Simulation summary

Calculations on a (110)-oriented MgInBi surface (F-43m) (5.0 Å film) with GGA-PBEsol yield a surface energy γ of 0.53 J m⁻². Calculations on a freestanding sheet of SnPtO4 with SCAN yield an E_vac − E_VBM of 7.67 eV.